| Crystal | Symmetry | System | Theory | Remark | Result |
|---|---|---|---|---|---|
| amorphous In-Ga mixed oxide with a molar In-to-Ga ratio of 1:5 | - | H atom (nearest O at 0.994 and 2.52 Å; its O has Ga at 1.86 Å (which has 5 O), In at 2.14 Å (5 O)) at interstitial H (charge 0; as a hydroxyl; nearest metals Ga at 2.1 Å, Ga at 2.4 Å, In at 2.7 Å, Ga at 2.7 Å and Ga at 3.3 Å) | DFT-r2SCAN | not checked against measurements; a learned potential made the glass; this form is never the stable one in HSE06 | isotropic ¹H hyperfine coupling -11.2 MHz; principal ¹H hyperfine value (smallest in size) -30.3 MHz; principal ¹H hyperfine value (middle in size) 32.8 MHz; principal ¹H hyperfine value (largest in size) -36.1 MHz |
| single gas-phase pair of neutral V and Lu atoms | - | lowest-energy state found, classical scattering from the repulsive branch, Lu incident on V at rest, as a function of laboratory energy | scalar-relativistic r2SCAN | not checked against measurements | nuclear stopping cross section (at 443 eV) 605 eV Å²; nuclear stopping cross section (at 1330 eV) 1170 eV Å²; nuclear stopping cross section (at 4435 eV) 2250 eV Å²; nuclear stopping cross section (at 13304 eV) 3640 eV Å² |
| amorphous Ga-Zn mixed oxide with a molar Ga-to-Zn ratio of 1:5 | - | O atom (bonded to 1 Ga and 2 Zn; 3.47 Å from the defect) at interstitial H (charge +1; as a hydroxyl; nearest metals Zn at 2.6 Å, Zn at 2.7 Å, Zn at 2.8 Å, Zn at 3.0 Å and Zn at 3.0 Å) | HSE06 on r2SCAN geometries | such values missed their lab check; a learned potential made the glass; includes a lasting rearrangement of the glass | quadrupole coupling C_Q of ¹⁷O 4.40 MHz |
| hydroxylated monoclinic ZrO2(-111) facet bearing 4.5 bridging OH groups per square nanometer | - | reaction O-H* + MoCl5 → O-MoCl4* + HCl at a full inhibitor layer of acetylacetone (enol) (bound by Hacac + OH* → C5H7O2* + H2O; 3.0 per nm²), less one molecule per cell,, slab cell with a surface area of 1.33 nm² | rev-vdW-DF2//r2SCAN+rVV10 | not checked against measurements; the reference layer relaxed to a lower form | reaction energy (from the separated reactants to the adsorbed products) -1.05 eV; reaction energy (from the separated reactants to the separated products) -1.16 eV |
| bare NiAl (110) substrate | - | O atom (in CO; bonded to C) of reacted CO2 (split into O (on Al and Ni) and CO (on Ni)), at a coverage of 1.08/nm² | RPBE ΔSCF on r2SCAN+rVV10 geometries | not checked against measurements; other products may be lower | core-level O 1s binding-energy shift (relative to O bonded to C in gaseous CO2, after adding the adsorbate-free surface's work function) -4.25 eV |
| defect of charge +2 consisting of holes self-trapped as a peroxide in amorphous InGaZnO4 obtained by cooling at 3 kelvin per picosecond | - | on atoms within a few Å of an O site at the top of the valence band, originally bonded to Ga at 1.86 Å, Zn at 1.88 Å, In at 2.10 Å, Zn at 2.15 Å | DD-PBE0 | a learned potential made the glass; not checked against measurements, and a related check on crystals missed; one site in one model | transition level below conduction band (+2/0) 1.96 eV; transition level above valence band (+2/0) 1.56 eV |
| amorphous Al2O3 with 7.2×10¹⁴ OH/cm² | - | reaction [C2H5O]* + Mo(NtBu)2(NMe2)2 → NMe2* + [C2H5O]Mo(NtBu)2(NMe2) (Mo(NtBu)2(NMe2)2 = bis(tert-butylimido)bis(dimethylamido)molybdenum) at a full inhibitor layer of ethanol (bound by EtOH + OH* → C2H5O* + H2O; 5.4 per nm²), 1.11 nm² supercell, gas pressure 10 Pa | transition-state theory on HSE06-D3(BJ)//r2SCAN+rVV10 | not checked against measurements; crowded by its periodic images; from a constrained structure, not a true saddle; one patch of a glass that a learned potential made; the constraint may raise the top; the products lie above the transition state; the slab has a lower form; with estimated vibrations | Arrhenius activation energy of the reaction from the adsorbed state (250 °C) 2.05 eV; log10 of the rate constant of the reaction from the adsorbed state in s⁻¹ (250 °C) -9.6 |
| W2C | P-31m | H_i diffusion | PBEsol on rescaled r2SCAN geometries | not checked against measurements; reaching this path from the most stable site may cost more | migration barrier for diffusion in three dimensions (without zero-point energy) 1.01 eV; migration barrier for diffusion in three dimensions (with zero-point energy from r2SCAN) 1.12 eV |
| crystal-to-vapor transition 1/2 Al2I6 → AlI3 | - | P21/c phase, molecular solid, 2 formula units in each primitive cell | rev-vdW-DF2 | this method missed its lab check on differences between like compounds; probably too high, as the crystal has no thermal expansion or disorder; a very soft mode may overstate the entropy and pressure | sublimation entropy at 298 K and 1 bar 179 J/(mol K) |
| Sn in place of one Si atom in the top plane of the Si-terminated MnP-type RhSi(011) surface | - | crystal axes b, a, c in order of increasing length | RPBE on rescaled rev-vdW-DF2 geometries | the same calculation in rev-vdW-DF2 missed its lab check on pure metals | substitution energy (Sn taken from solid α-Sn, Si returned to solid Si) 0.31 eV; segregation energy (from the like site 4.2 Å deep, negative if this site is favored) -1.33 eV |
| solid Sn(C7H5O2)(Me)3 (C7H5O2 has SMILES O=c1cccccc1[O-]) | - | P21/c phase, molecular solid, 4 formula units in each primitive cell | r2SCAN+rVV10//rev-vdW-DF2 | the same calculation in rev-vdW-DF2 missed its lab check on differences between like compounds | static sublimation energy (no vibrations) 107.5 kJ/mol; sublimation enthalpy at 298 K (estimated as the static energy minus 2RT) 102.5 kJ/mol |
| gas-phase ion-pair formation e⁻ + MgCl(NMe2) → MgCl⁺ + NMe2⁻ + e⁻ | - | - | CCSD(T)//ωB97X-D3(BJ) | not checked against measurements | thermochemical threshold energy at 0 K 10.13 eV |
| gas-phase insertion Si(CH3)3(N(CH3)2) + SiF2 → CH3N(CH3)Si(CH3)2SiF2CH3 | - | - | ωB97X-D3(BJ) | - | reaction entropy at 298 K and 1 bar -165.3 J/(mol K); zero-point contribution to the reaction enthalpy 7.0 kJ/mol |
| CH3NCH on (010)-oriented ScSi with a mixed Sc/Si terminating layer (crystal axes chosen so that c < a < b) | - | - | rev-vdW-DF2 | - | shortest bond from adsorbate C to surface Si 1.85 Å; shortest bond from adsorbate C to surface Sc 2.58 Å; shortest bond from adsorbate N to surface Sc 2.23 Å; longest C-H bond length within the adsorbate 1.12 Å; longest C-N bond length within the adsorbate 1.46 Å |
| anatase (TiO2) | - | vacancy–Mg complex (V_O–Mg_Ti), charge 0, atom: O with 2 Ti at 1.88 Å and 1 Mg at 2.01 Å, 2.0 Å from the defect | DFT-r2SCAN | - | Bader charge of O (ground state) -1.20 e; change in the Bader charge of O (from the perfect crystal) -0.04 e |
| single gas-phase pair of neutral V and Ga atoms | - | lowest electronic state found, relative to the separated-atom limit | scalar-relativistic Hartree-Fock | not checked against measurements | interaction energy (0.25 Å apart) 7737.3 eV; interaction energy (0.3 Å apart) 5013.6 eV; interaction energy (0.35 Å apart) 3435.5 eV; interaction energy (0.4 Å apart) 2451.9 eV; interaction energy (0.45 Å apart) 1703.6 eV; interaction energy (0.5 Å apart) 1202.6 eV |